Computed values

rhombohedral BeHg3TeS3 (No. 160) by DFT (r2SCAN) → conduction-band effective mass 0.10 mₑ
(001) orthorhombic Nb6WMo5 surface (No. 71), 6.8 Å film by BEEF-vdW (remark: doubtful: it includes the strain energy of another functional's geometry) → surface energy σ 2.77 J m-2
(001) orthorhombic Ag2ClF2 surface (No. 70), 4.7 Å film by optB88-vdW → density of states within about 0.2 eV of the Fermi energy 0.522 states/eV per atom
cubic Cs2AgIrCl6 (No. 225) by hybrid DFT (HSE06) → formation energy from the elements -1.27 eV atom⁻¹
rhombohedral CaFe2BiO6 (No. 146), Mn incorporated on the Fe sublattice (Mn(Fe)) (site 2 of 2), 25% Mn by DFT (PBEsol) → density of states within about 0.4 eV of the Fermi energy 0.370 states/eV per atom, electron spin polarization in an energy window around EF -34.06 %, total magnetic moment per cell 13.66 μ_B, highest spin moment of any atom 3.095 μ_B
alpha-Cu3V2O8 (No. 2), Te incorporated on the vanadium sublattice (Te(V)), 1 in 4 by DFT (PBEsol) → density of states within about 0.4 eV of the Fermi energy 0.342 states/eV per atom, electron spin polarization in an energy window around EF -35.24 %, total magnetic moment per cell 2.958 μ_B, highest spin moment of any atom 0.499 μ_B
(110) tetragonal HfNbMn2 surface (No. 123), 4.3 Å film by DFT (r2SCAN) → density of states within about 0.2 eV of the Fermi energy 1.058 states/eV per atom, electron spin polarization in an energy window around EF -28.36 %, highest spin moment of any atom 3.066 μ_B
Mg3Nb6O11 (P-3m1), As substituting for O (next to 1 Mg and 3 Nb), 1 in 22 by hybrid DFT (HSE06) → calculated largest energy gap near the Fermi level 0.298 eV, calculated HOMO-LUMO energy gap ΔEHL 0.000 eV